Calculated properties

r2SCAN+rVV10 gives an S atom (in CH3O2S; bonded to 2 O and C, and to Ru of the surface) of reacted MeSO3H (split into CH3O2S (on Ru) and OH (on Ru)) on uncovered (0001) face of ruthenium (θ = 0.99 nm⁻²) (remark: other products may be lower) a bond length d(S-O) of 1.52 Å, a bond length d(S-C) of 1.78 Å, a S–Ru bond length to the surface of 2.26 Å and a height above the topmost non-hydrogen atom of the adsorbate-free surface of 2.1 Å. r2SCAN+rVV10 predicts that an S atom (bonded to O and Si of the surface) of reacted atomic S (turned into HOS (with OH from the slab, on Si)) on OH-terminated α-cristobalite SiO₂(101) bearing 4.9 single Si–OH groups per square nanometer (θ = 0.61 nm⁻²) (remark: other products may be lower) has a S–O bond length to the surface of 1.69 Å, a S–Si bond length to the surface of 2.13 Å and a height above the topmost non-hydrogen atom of the adsorbate-free surface of 0.6 Å.